Computed values

Crystal, Symmetry, Method, r2SCAN band gap before spin-orbit correction [eV]
SrV₂O₆, "C2/c, no. 15", r²SCAN, 3.62
ZnInGaTe₂Se₂, "P1, no. 1", r²SCAN, 1.55
C₁₃H₈Co₂MoO₇, "P1̄, no. 2", r²SCAN, 1.58
ordered Ba₀.₂₅Ca₀.₇₅S, "P4/mmm, no. 123", r²SCAN, 2.53